r2SCAN ΔSCF run on amorphous In-Zn-O with In:Zn = 2:1, In atom (with a share of the trapped electrons; neighbours O at 2.13, 2.18 and 2.23 Å; H at 2.41 Å; nearest metal Zn at 2.83 Å; 1.41 Å from the defect) at an O vacancy with one H 2.8 Å away (charge -1; as H on metal; the missing O was bonded to 3 In; the metals nearest to the vacant site are In at 1.4 Å, Zn at 2.0 Å, Zn at 2.4 Å, In at 2.5 Å and Zn at 3.2 Å) (remark: not checked against measurements; a learned potential made the glass; the structure isn't a minimum in HSE06; it may ionize in a larger cell; metals trap two of the electrons, and in HSE06 such forms are almost never as stable as charge +1; without the cell's charged background, about 0.2 eV higher per unit of positive charge) finished: indium 3d core-level binding energy minus its mean value in the film without defects = -0.05 eV
RPBE run on AlN (#186), ordered alloy with Sb on 1 of 8 N sites, wurtzite structure, neutral Al8N7Sb cell of symmetry P3m1, in shear on (10-10) along [-12-10], other stresses relaxed finished: Cauchy shear stress at 1.4% shear strain = 1.12 GPa, Cauchy shear stress at 3.5% shear strain = 2.78 GPa, Cauchy shear stress at 7% shear strain = 5.32 GPa, Cauchy shear stress at 10.5% shear strain = 7.31 GPa, Cauchy shear stress at 14% shear strain = 8.33 GPa, Cauchy shear stress at 16.2% shear strain = 8.36 GPa
DFT (r2SCAN) run on monoclinic Ga₂O₃, O-site P, on the O site with 3 Ga neighbours at a mean 1.91 Å, net spin 1 μB at charge 0 and 0 μB at charge -1 (remark: one charge is never the lowest (negative U); the host also self-traps holes; such barriers missed their lab check, and real ones can be far lower) finished: classical barrier to hole trapping by the defect in charge state -1, from configuration-coordinate curves = 0.36 eV, Marcus barrier height for hole trapping at the defect with charge -1 = 0.22 eV
ωB97M-V//r2SCAN+rVV10 run on F-terminated m-HfO₂(-111) (18.3 F nm⁻²), reaction Hf* + 4 F* + 2 H2O(g) → Hf vacancy + HfF2(OH)2(g) + 2 HF(g) at a top Hf atom (originally bonded to 6 F; already out on the surface, 6.3 Å from its lattice site), in a rebuilt form of the surface, 1.31 nm² cell (remark: r2SCAN+rVV10 missed its lab check on which materials etch; the surface has many rebuilt forms, and lower ones may exist; the surface is metastable, as it has a lower form) finished: total reaction energy per atom removed = 3.54 eV
r2SCAN on HSE06 geometries run on InGaZnO4 (P2/m), Li on Zn's site next to W on In's site, Ga and Zn ordered in rows, charge 0, spin 1, on the In site with 6 O at a mean 2.19 Å, about C1 symmetry, nucleus: O with 1 W at 1.98 Å, 1 Li at 2.05 Å and 2 In at 2.17 to 2.21 Å, 1.98 Å from the atom with the most spin (remark: sensitive to the k-mesh) finished: ¹⁷O quadrupolar coupling constant C_Q = 2.40 MHz, local spin population from Voronoi analysis = 0.053 electrons
B3LYP-D4/C-PCM run on third transition state in the aqueous cleavage of the Si-O bond of SiF3-OTi(OH)3 (a cluster model of a silicate of Ti) by water, 3 further explicit waters, in pure water, associative path; at this point: Si-O breaks (remark: the vibrations don't confirm a saddle) finished: Si-O bond distance (bond to the leaving group) = 2.635 angstrom, magnitude of the unstable-mode frequency = 26 cm⁻¹
rev-vdW-DF2 run on reaction Ru(Me-amd)2* + O* → Ru(CH3NC(CH3)NCH2)(Me-amd)* + OH* on Ru(10-15), Me-amd: N,N'-dimethylacetamidinate (remark: this method missed its lab check; the barrier may be far too high, as the path may not begin at the reactant's lowest pose) finished: E_TS − E_IS, with the reactants adsorbed separately as the initial state = 1.76 eV
DFT (r2SCAN) run on low quartz (SiO₂), O-Zr pair (Oᵢ–Zr_Si), net spin 1 μB at charge -1 and 0 μB at charge -2, in a metastable form at charge -2 (remark: this method missed its lab check) finished: E(−/2−) - E_VBM = 3.68 eV, E_CBM - E(−/2−) = 2.92 eV
RPBE ΔSCF on r2SCAN+rVV10 geometries run on bare (111)-oriented iridium surface, surface Ir atom (bonded to 9 Ir, and to N of the adsorbate; 0.1 Å above the adsorbate-free surface's top heavy atom; one of 3 alike) beside the adsorbed product of the step Ta(NMe2)5 → Ta(NMe2)4* + NMe2*, coverage 0.98 per nm² (remark: its lab check passed, but had no case like this; the product may have lower forms) finished: Ir 4f7/2 binding energy (referenced to the Fermi level, calibrated to one measured line) = 60.70 eV, ΔBE(Ir 4f7/2) vs. the substrate peak = -0.11 eV
harmonic transition-state theory on r2SCAN+rVV10//rev-vdW-DF2 run on reaction Ni(iPr-amd)2* + H* → Ni(iPr-amd)* + HiPr-amd* on Al-terminated Ni2Al3(10-11), HiPr-amd: N,N'-diisopropylacetamidine, iPr-amd: N,N'-diisopropylacetamidinate (remark: the same calculation in rev-vdW-DF2 missed its lab check on barriers; the barrier may be far too high, as the path may not begin at the reactant's lowest pose) finished: log10 of the forward rate constant in site⁻¹ s⁻¹ at 200 °C and unit coverages = -5.8, log10 of the forward rate constant in site⁻¹ s⁻¹ at 300 °C and unit coverages = -2.4, log10 of the forward rate constant in site⁻¹ s⁻¹ at 400 °C and unit coverages = 0.0, log10 of the backward rate constant in site⁻¹ s⁻¹ at 300 °C and unit coverages = -8.0
r2SCAN with HSE06 band edges + a polaron self-interaction correction run on ordered Ga₀.₁₂₅Al₀.₈₇₅N (#8), Ga-site Ca, an ordered alloy, in the growth that favours it most, with chemical potentials relative to the elements of -1.25 eV for Ca and -0.27 eV for Ga (remark: not converged with the cell's size; not checked against measurements) finished: formation energy E_f of the defect with charge 0 for a Fermi level at the top of the valence band = 3.56 eV
DFT (r2SCAN) run on H interstitial in 3:1:2 (In:Si:Zn) amorphous In-Si-Zn oxide, charge -1, as a hydroxyl whose O is bonded to In at 2.16 Å, In at 2.21 Å, with the next O 1.9 Å from H (remark: a learned potential made the glass; this method's wavenumbers just missed their lab check) finished: calculated harmonic O-H stretch frequency = 3539 cm⁻¹, d_O-H = 0.975 angstrom, q_Bader(H) = 0.58 e